Task: estimate the r2SCAN+rVV10 result for the etch step NF3(g) → 3 F (each on 1 Al) + N (on 1 Al and 1 N) (NF3 breaking its N-F bond) on clean AlN(10-10) surface (0.93 nm² surface cell) (remark: charges from the smooth valence density).
Answer: overall Bader (AIM) charge on the atoms of gas-phase origin with the products adsorbed on the surface -2.91 e

Q: What does r2SCAN+rVV10 give for the etch step (*O)3ZrF + HF(g) → (*O)2ZrF2···*OH (HF adding across the Zr-O back bond; Zr in place of the reacting Si atom) on α-cristobalite SiO2(101) with 4.9 single silanols per nm² (1.63 nm² cell) (remark: charges from the smooth valence density)?
A: The net Bader charge on the atoms originating from the gas at the transition state is -0.05 e and the overall Bader (AIM) charge on the atoms of gas-phase origin with the products adsorbed on the surface is 0.02 e.

Q: What does r2SCAN+rVV10 give for the etch step CH2F2(g) → CH2F (on 1 N) + F (on 1 Si) (CH2F2 breaking its C-F bond) on clean (0001) face of beta-Si3N4 (1.50 nm² surface cell) (remark: the surface is metastable, as it has a lower form; charges from the smooth valence density)?
A: The net Bader charge on the atoms originating from the gas at the transition state is -0.15 e and the overall Bader (AIM) charge on the atoms of gas-phase origin with the products adsorbed on the surface is -0.43 e.